Calculated properties

RuAl in Pm-3m, #221, Al randomly substituted for Ru, 2.8 per 100 lattice sites, or 6% of the Ru sites
functional: DFT-PBEsol
shortest distance from Ru to the nearest Ru: 2.90 Å
shortest distance from Ru to the nearest Al: 2.46 Å
shortest distance from Al to the nearest Al: 2.60 Å

RuSi in Pm-3m, randomly placed Ru vacancies, 11.8 per 100 lattice sites, or 24% of the Ru sites
functional: DFT-PBEsol
shortest distance from Ru to the nearest Ru: 2.78 Å
shortest distance from Ru to the nearest Si: 2.30 Å
shortest distance from Si to the nearest Si: 2.43 Å

Ru2Al3 in I4/mmm, #139, disorder due to antisite defects, long-range order parameter 0.50, where 1 is ordered and 0 random
functional: DFT-PBEsol
remark: a cell changed shape, which a film might not allow
shortest distance from Ru to the nearest Ru: 2.45 Å
shortest distance from Ru to the nearest Al: 2.37 Å
shortest distance from Al to the nearest Al: 2.51 Å